Calculated properties

## hexagonal Co2Ge (dicobalt germanide) in P63/mmc, at 15 GPa
SevenNet-0 (machine-learned potential) results
average volume per atom: 11 A^3/atom

## Co2GeSi in P21, +1.2% uniaxial strain along [001]
DFT-PBEsol results
cell length a: 4.464 Å
b: 4.459 Å
unit cell dimension c: 9.066 Å
ρ: 8.045 g cm⁻³
mean nearest-neighbor separation: 2.320 Å
shortest bond length from Si to its first coordination sphere: 2.300 Å

## SnSi2Ge3 in P3m1, at 3 GPa
DFT-PBE results
average volume per atom: 23 A^3/atom

## cubic AgCuCoSn in F-43m
DFT-PBEsol results
ρ: 9.869 g cm⁻³
mean nearest-neighbor separation: 2.672 Å
cell length a: 6.170 Å
mean bond length between the Co site and its 8 nearest neighbours: 2.672 Å

## trigonal Y3C2I in P-3m1
PW91 results
directionally averaged hole effective mass (harmonic mean): 0.364 m_0

## monoclinic Mg5HgSTe2Se3 in Cm, +2.4% biaxial strain in the (100) plane, other dimensions held
DFT-PBEsol results
m_e*: 0.15 m_0

## rhombohedral TiNbRu4Al2 in R-3m
DFT-PBEsol results
DOS within ~0.2 eV of E_F: 0.556 states/eV per atom

## trigonal AgGaSe2 (silver gallium selenide) in P3m1
DFT-PBE results
remark: doubtful
average electron speed at the Fermi level: 2.189 10⁵ m/s

## NaLiB2O4 in I-4, at 6 GPa
DFT-PBE results
m_e*: 0.66 m_0

## monoclinic Sn4SSe4Te3 in Pm
DFT-r2SCAN results
DOS within ~0.4 eV of E_F: 0.348 states/eV per atom

## In3AlAs4 in Cm, -2% uniaxial strain along [100]
DFT-PBE results
cell length a: 13.92 Å
b: 4.298 Å
unit cell dimension c: 7.460 Å
ρ: 5.064 g cm⁻³
mean nearest-neighbor separation: 2.564 Å
shortest bond length from In to its first coordination sphere: 2.635 Å

## t-hafnium oxide, +1.6% uniaxial strain along [100]
DFT (LDA) results
strain energy: 2.080 meV atom⁻¹
longitudinal stress in uniaxial tension (+) or compression (−): 4.223 GPa

## rhombohedral LiErSe2 in R-3m
DFT-PBEsol results
average volume per atom: 22 A^3/atom

## tetragonal ScNbO4 (scandium niobate) in P-4m2
DFT-r2SCAN results
remark: doubtful
m_e*: 0.68 m_0

## tetragonal SrCaAl2O6 in P4/mmm, -0.75% uniaxial strain along [001]
DFT-r2SCAN results
DOS within ~0.2 eV of E_F: 0.608 states/eV per atom

## hexagonal WSSe in P-6m2, -1% biaxial strain in the (0001) plane
PBE+D3(BJ) results
remark: doubtful
static ε_r: 13